Simulation summary

* uncovered (0001) face of cobalt, surface Co atom (bonded to H and 9 Co; level with the adsorbate-free surface's top heavy atom; one of 2 alike) beside the adsorbed product of the step H2O → OH* + H* (H2O dissociates at a bond to H), coverage 1.19 per nm²: RPBE ΔSCF on r2SCAN+rVV10 geometries (remark: its calibration, in a metal, may not carry over; the product may have lower forms; about the mean of a spin-split line) BE(Co 2p3/2) relative to the Fermi edge with single-line experimental calibration 778.13 eV
* CoSi2(111) (bare, Si-Co-Si termination), surface Co atom (bonded to 7 Si, and to W of the adsorbate; 0.7 Å below the adsorbate-free surface's top heavy atom) beside intact adsorbed WOCl4, coverage 0.91 per nm²: RPBE ΔSCF on r2SCAN+rVV10 geometries (remark: its lab check passed, but had no case like this; partly dissociated, with a bond stretched by over 18%; its calibration, in a metal, may not carry over; at best metastable, as a reacted form is lower) BE(Co 2p3/2) relative to the Fermi edge with single-line experimental calibration 778.59 eV